DFT results

Within r2SCAN+rVV10//rev-vdW-DF2, adsorbed H atom on the Si-terminated (112) surface of tetragonal MoSi₂ carrying 1.8 preadsorbed C₆H₆ per nm² (in-plane cell area 1.65 nm²) (remark: the same calculation in rev-vdW-DF2 missed its lab check on clean surfaces; an adsorbed state may be short-lived) is found to have an E_form (ref. H₂(g)) of -0.41 eV. the reaction AlH2(Cp)* → AlH(Cp)* + H* on Al/Cu-terminated θ-CuAl2(101) was studied in rev-vdW-DF2 (remark: an earlier saddle may be higher), where its Al-H bond length in the transition state (breaking bond) equals 2.50 Å, its magnitude of the TS imaginary frequency with the slab atoms held fixed equals 27 cm⁻¹, its net Bader charge of the adsorbate at the transition state equals -0.77 e and its change in forward activation energy on including zero-point energy equals 0.03 eV. Sc on Hf's site next to W on Hf's site in monoclinic HfO2 (space group P21/c) (charge +2, spin 1/2, about C1 symmetry, nucleus: Hf with 7 O at 2.03 to 2.20 Å, 2.14 Å from the atom with the most spin) was studied in PBEsol on HSE06 geometries (remark: the isotropic part lacks core polarization), where its A_iso(¹⁷⁷Hf) equals -13.1 MHz and its ¹⁷⁷Hf anisotropic hyperfine parameter b (A∥ = a + 2b) equals -0.42 MHz. Within r2SCAN on HSE06 geometries, Ag on Si's site in diamond cubic Si (space group Fd-3m) (charge +1, spin 1, about Cs symmetry, nucleus: Si with 4 Si at 2.34 to 2.38 Å, 6.09 Å from the atom with the most spin) (remark: the ground state is unsure; the isotropic part lacks core polarization) is found to have an isotropic part of the ²⁹Si hyperfine tensor of -4.11 MHz and a ²⁹Si dipolar hyperfine coupling T (A∥ = a_iso + 2T) of -1.34 MHz. Within r2SCAN on r2SCAN+rVV10 geometries, the reaction Zn-O + NH3 → Zn-NH2 + H-O of one molecule with one Zn-O bond in ZnSnO₃ (amorphous) (at a representative 1.91 Å Zn–O bond, with the attacked Zn coordinated by 4 O, and the leaving O by 2 Zn and 1 Sn at 103° and 117° to that bond) (remark: the same calculation in r2SCAN+rVV10 missed its lab check on reaction energies; a learned potential made the glass; other bonds change too; the search is unsure in glasses with a metal; includes a lasting rearrangement of the glass) is found to have a reaction energy ΔE referenced to the isolated molecule and the bare glass, negative if favorable of 1.34 eV. Within r2SCAN+rVV10, Hf₀.₅Zr₀.₅O₂ (Pca2₁) doped with Sn at 6.25% of the cation sublattice (in-plane cell vectors of the polar phase's (001) plane scaled by -2% biaxial strain, own orientation of lowest energy, one special quasi-random Hf₁₅Zr₁₅Sn₂O₆₄ cell) (remark: not checked against measurements) is found to have a film energy relative to the polar orthorhombic phase (Pca2_1) film of -21.9 meV per formula unit. Within transition-state theory on HSE06-D3(BJ)//r2SCAN+rVV10, the reaction O-H* + NiCp2 → O-Ni(C5H5)* + CpH (first ligand exchange) on hydroxylated α-Al2O3(0001), with 15.3 bridging OH per nm² (1.37 nm² cell) (remark: r2SCAN+rVV10 missed its lab check on barriers) is found to have a log10 of the rate coefficient in s⁻¹ for crossing the barrier out of the adsorbed state at 100 °C of -10.5, a log10 of the rate coefficient in s⁻¹ for crossing the barrier out of the adsorbed state at 200 °C of -5.5, a log10 of the rate coefficient in s⁻¹ for crossing the barrier out of the adsorbed state at 300 °C of -2.2 and a log10 of the rate coefficient in s⁻¹ for crossing the barrier out of the adsorbed state at 400 °C of 0.1. Within r2SCAN+rVV10, the band of the O-H stretch of weakly hydrogen-bonded OH bonded to Si (the higher in wavenumber of 2 such; 2 modes per cell) at the reacting site after the step O-MoOCl3* + H → O-MoOCl2* + HCl (earlier: MoOCl4 binds at O-H and loses Cl as HCl) on α-cristobalite SiO₂(101) with a single-silanol density of 4.9 nm⁻² (in-plane cell area of 1.6 nm²) (remark: such values missed their lab check in r2SCAN+rVV10; the product may have lower forms) is found to have an intensity-weighted ⟨ν̃_harm⟩ of 3754 cm⁻¹ and a harmonic wavenumber after deuteration (H → D) of 2734 cm⁻¹. rutile GeO2 (P42/mnm) with Cl on 3.12% of the O sites (2.2×10²¹ cm⁻³) (periodic array of neutral dopants, at the undoped r2SCAN lattice, no spin-orbit coupling) was studied in r2SCAN (remark: not checked against measurements), where its Fermi-surface band velocity as a fraction of the undoped band's, corrected for folding by the dopant superlattice equals 0.92, its spectral weight of the unfolded band at the Fermi surface equals 93 %, its Cl character of the band at the Fermi surface equals 2.9 % and its replaced-atom character of the undoped band at the Fermi surface equals 1.5 %. Within PBEsol, S substituting for Si at the coincidence interface of tetragonal MoSi2(110) with Si-terminated 3C-SiC(111) (one solute atom per 0.71 nm², matched at 4:9 surface cells, rotated by 0.1°, SiC strained by -2% and -2.3%) (remark: not checked against measurements; an idealized interface, with no sites tried inside the SiC) is found to have an impurity segregation energy at the most favourable site with respect to a substitutional lattice site in bulk MoSi₂ (negative = exothermic) of -1.73 eV. Within HSE06, Zr on Sc's site next to Zr on Sc's site in cubic Sc2O3 (space group Ia-3) (in its lowest form at each charge) (remark: not checked against measurements) is found to have a relaxation volume in charge state 0 of 5.8 Å³, a lowest (most negative or least positive) strain derivative of the formation energy among defect orientations, (001) biaxial tension, q = 0 of -83 meV/%, a (dE_f/dε_∥)_max over orientations, (001) biaxial strain, tension positive, q = 0 of -66 meV/%, a strain sensitivity of the defect formation energy under [110] uniaxial tensile stress, signed minimum over orientations (q = 0) of -51 meV/% and a maximum ∂E_form/∂ε over orientations, uniaxial tension along [110] with lateral relaxation, charge state 0 of -13 meV/%. N(CH₃)₄⁺-assisted Si–N cleavage by aqueous OH⁻ in the Si(CH₃)(NH₂)₂-NHSiH₃ model of SiCN (3 extra explicit H2O, [preassociated etchant] = 1 M, associative mechanism) was studied in ωB97M-V/C-PCM//B3LYP-D4 (remark: this method missed its lab check), where its Gibbs free energy of the reactant complex relative to the separated reactants at 25 °C equals 29.2 kJ/mol, its activation free energy from the separated reactants to the first transition state (Si–O bond formation) at 25 °C equals 79.4 kJ/mol, its ΔG_IM relative to the sum of the isolated reactants (adduct intermediate, T = 25 °C) equals 40.3 kJ/mol, its Gibbs energy of the Si–N cleavage/H-transfer transition state TS2 at 25 °C relative to the reactants at infinite separation equals 79.5 kJ/mol and its Gibbs free energy of the product complex relative to the separated reactants at 25 °C equals -21.1 kJ/mol. The 11 O atoms (those within 4 Å of the defect) at an O vacancy holding one H (charge +1; as H on metal; the missing O was bonded to 4 Zn; nearest metals Zn at 1.8 Å, Zn at 1.9 Å, Zn at 2.6 Å, Zn at 2.7 Å and Zn at 3.1 Å) in amorphous Ga-Zn-O with Ga:Zn = 1:5 was studied in r2SCAN (remark: not checked against measurements; a learned potential made the glass; without the cell's charged background, about 0.2 eV higher per unit of positive charge), where its mean O 1s binding energy shift in the initial-state approximation, relative to the same atoms without the defect equals 0.00 eV. Within harmonic transition-state theory on optB88-vdW//rev-vdW-DF2, transfer of CH₃ from adsorbed Al(CH₃) to the Al/Ru-terminated RuAl(110) surface, leaving Al* (remark: the same calculation in rev-vdW-DF2 missed its lab check on barriers) is found to have a log10(k_f/s⁻¹) at 200 °C of 2.0, a log10(k_f/s⁻¹) at 300 °C of 3.7, a log10(k_f/s⁻¹) at 400 °C of 4.9 and a 300 °C reverse rate constant per site at unit coverages, log10(k/s⁻¹) of 8.5. Within rev-vdW-DF2, the SnSSe/SnSe₂ heterobilayer (SnSSe on top, ordered Se-Sn-S from the bottom) at the midpoint between the AbC AbC and AbC BcA stackings (stacking notation starts at the bottom, capitals mark anions, common in-plane lattice imposed on the layers) (remark: not checked against measurements; sensitive to the choice of valence shells) is found to have an energy difference ΔE from the AbC AbC configuration of 31.76 meV per unit cell and an interlayer separation measured between the facing planes of atoms of 3.164 Å. C₆H₆* on Si-terminated Mo₃Si(110) precovered with 17.7 Si*/nm² (in-plane cell area 1.35 nm²) was studied in RPBE//rev-vdW-DF2 (remark: the same calculation in rev-vdW-DF2 missed its lab check on clean surfaces; the search may have missed a lower arrangement of the layer), where its E_ad (negative = bound) equals 0.32 eV and its adsorption energy difference from the bare surface (positive if weaker) equals 0.07 eV. Lead at the gallium position (Pb_{Ga}) in monoclinic gallium sesquioxide (Ga site type: 6 × O at mean 2.00 Å, spin polarization 1 μB at q = 0 and 0 μB at q = -1) was studied in HSE06 (remark: one charge is never the lowest (negative U); the host also self-traps holes; such values missed their lab check), where its FWHM at 0 K of the luminescence from hole capture by a centre of charge -1 equals 0.52 eV. Cleavage through a sheet of Li on Cu sites in the (100) plane of Cu (space group Fm-3m) (3.92 Li per nm² or 1 per 4 primitive cells of the plane, neutral cell, cut between atomic planes 1.79 Å apart) was studied in r2SCAN (remark: not checked against measurements), where its change in the work of rigid separation from the pure host value, per lithium atom equals -0.46 eV, its theoretical cohesive strength for rigid-block separation equals 20.7 GPa and its relative shift of the maximum traction from the pure-crystal value equals -12.0 %. Within rev-vdW-DF2, one C atom replacing one Al atom 2.9 Å under the Al-terminated (100) face of NiAl (remark: this method missed its lab check on pure metals; the clean slab may be magnetic; metastable, as a structure with a displaced host atom lies lower) is found to have a ΔE for host + CH₄(g) → host with C in place of one Al + 2 H₂(g) + Al(s) of 4.76 eV. Within r2SCAN+rVV10, an N atom (in C6H16NSi; bonded to 2 C and Si, and to Al of the surface) of reacted SiH3(NiPr2) (split into C6H16NSi (on Al and N) and H (on Al)) on bare AlN(10-10) (coverage 1.08 per nm²) (remark: other products may be lower) is found to have a nitrogen–carbon bond length of 1.54 Å, a nitrogen–silicon bond length of 1.87 Å, a d(N–Al_surf) of 2.09 Å and a Δz above the uppermost heavy atom of the adsorbate-free surface of 1.9 Å. One H2O molecule in GeS₂ (amorphous) (at the bottleneck of one simulation cell, centered 2.97 Å from the nearest atom of the unperturbed glass, shortest guest–host contact H···S 2.76 Å) was studied in r2SCAN+rVV10 (remark: not checked against measurements; a learned potential made the glass; what the saddle joins is unconfirmed; the top is approximate, as no saddle converged), where its overall permeation barrier along the optimal minimum-energy path (MEP) through the glass, referenced to the isolated gas species equals -0.15 eV, its bottleneck energy of the easiest diffusion path through the glass, relative to the most stable site equals 0.51 eV and its zero-point contribution to the permeation barrier equals 0.03 eV. Within HSE06, the yttrium–nitrogen complex (Y_{Ti}–N_{O}) in anatase titanium(IV) oxide (lowest formation energy configuration for each q) (remark: the supercell may bias an open shell's anisotropy; not checked against measurements) is found to have a biaxial strain coefficient of the formation energy ((001) plane, tensile strain positive) in charge state +1, Fermi energy at the valence-band maximum of -149 meV/%, a dE_f/dε for uniaxial stress ∥ [100] (ε > 0 in tension, q = +1, E_F = E_VBM, min. over orientations) of -82 meV/% and a max ∂E_form/∂ε for [100] uniaxial stress, tension positive, maximum taken over orientations, charge state q = +1, ε_F = VBM of -37 meV/%. the Co-doped Σ3 (112)[1-10] symmetric tilt grain boundary of fcc Ir (on Ir sites, solute coverage 1.38 atoms/nm²) was studied in r2SCAN + Landauer transport (remark: this method missed its lab check on pure metals' clean boundaries; what a magnetic solute adds depends strongly on the functional; may not be converged), where its RA of the spin-up channel alone equals 1.31 fΩ m² and its spin-down RA product equals 1.22 fΩ m². An In atom (bonded to 5 O; to 4 O without the defect; 3.33 Å from the defect) at an O vacancy (charge +2; the missing O was bonded to 4 In; nearest metals In at 2.0 Å, In at 2.3 Å, In at 2.5 Å, In at 2.6 Å and In at 3.1 Å) in amorphous 4:1:1 indium-gallium-zinc oxide was studied in r2SCAN (remark: such values missed their lab check, which had only other elements; a learned potential made the glass; includes a lasting rearrangement of the glass), where its ¹¹⁵In quadrupolar coupling constant C_Q equals -168 MHz and its η_Q equals 0.23.